With PET-OMat, harmonic, on a structure that the potential relaxed and DFT didn't, we obtain for Mg3IrO5 (Pmn21, orthorhombic) a lowest optical phonon at Γ (negative if imaginary) by a learned potential of 23 cm⁻¹, a highest phonon at Γ without the LO shift by a learned potential of 741 cm⁻¹, a lowest phonon among the waves that double the cell (negative if imaginary) by a learned potential of 9 cm⁻¹, a most imaginary phonon (negative, or 0 if there is none) by a learned potential of 0 cm⁻¹, a top of the phonon spectrum by a learned potential of 741 cm⁻¹ and a mean phonon frequency by a learned potential of 380 cm⁻¹.
With PET-MAD, harmonic, on a structure that the potential relaxed and DFT didn't, we obtain for SnGeO (Cmcm) a lowest optical phonon at Γ (negative if imaginary) by a learned potential of -126 cm⁻¹, a highest phonon at Γ without the LO shift by a learned potential of 562 cm⁻¹, a lowest phonon among the waves that double the cell (negative if imaginary) by a learned potential of -134 cm⁻¹, a most imaginary phonon (negative, or 0 if there is none) by a learned potential of -134 cm⁻¹ and a top of the phonon spectrum by a learned potential of 562 cm⁻¹.
With PET-OMat, harmonic, on a structure that the potential relaxed and DFT didn't, we obtain for Ca4NiO5 (P4/nmm, tetragonal) a lowest optical phonon at Γ (negative if imaginary) by a learned potential of -191 cm⁻¹, a highest phonon at Γ without the LO shift by a learned potential of 649 cm⁻¹, a lowest phonon among the waves that double the cell (negative if imaginary) by a learned potential of -191 cm⁻¹, a most imaginary phonon (negative, or 0 if there is none) by a learned potential of -191 cm⁻¹ and a top of the phonon spectrum by a learned potential of 649 cm⁻¹.
Calculations on Bi2Cu2O5 (P42/m) with PET-OMat, harmonic, on a structure that the potential relaxed and DFT didn't yield a lowest optical phonon at Γ (negative if imaginary) by a learned potential of 59 cm⁻¹, a highest phonon at Γ without the LO shift by a learned potential of 504 cm⁻¹, a lowest phonon among the waves that double the cell (negative if imaginary) by a learned potential of 24 cm⁻¹, a most imaginary phonon (negative, or 0 if there is none) by a learned potential of 0 cm⁻¹, a top of the phonon spectrum by a learned potential of 505 cm⁻¹ and a mean phonon frequency by a learned potential of 248 cm⁻¹.